* gaseous AgF2⁺, cation of: silver difluoride: ωB97M-V//ωB97X-D3(BJ) (remark: a ground state's spin is unsure) spin multiplicity of the lowest electronic state 3
* gaseous MnCp(OH)⁺, cation of: (cyclopentadienyl)(hydroxo)manganese: ωB97M-V//ωB97X-D3(BJ) spin multiplicity of the lowest electronic state 5
* gaseous IrFCl2⁻, anion of: dichlorofluoroiridium: ωB97M-V//ωB97X-D3(BJ) spin multiplicity of the lowest electronic state 2
* gaseous IrCl(PF3)⁺, cation of: chloro(trifluorophosphine)iridium: ωB97M-V//ωB97X-D3(BJ) spin multiplicity of the lowest electronic state 2
* gaseous CoH(OH)(CO)3: ωB97M-V//ωB97X-D3(BJ) spin multiplicity M of the ground electronic state 2
* gaseous HfF2(NH3)⁻, in loosely held pieces, anion of: amminedifluorohafnium: ωB97M-V//ωB97X-D3(BJ) spin multiplicity of the lowest electronic state 2
* gaseous CoS2⁺, rearranged, cation of: cobalt disulfide: ωB97M-V//ωB97X-D3(BJ) (remark: a ground state's spin is unsure) spin multiplicity of the lowest electronic state 5
* gaseous SbFCl⁻, anion of: chlorofluoroantimony: ωB97M-V//ωB97X-D3(BJ) (remark: a ground state's spin is unsure) spin multiplicity of the lowest electronic state 1